Simulation summary

With r²SCAN, we obtain for KGd2CuS4 in Cmcm (temperature: 300 K) a frequency at 50% cumulative lattice thermal conductivity of 47 cm^-1 and a frequency at 90% cumulative lattice thermal conductivity of 91 cm^-1.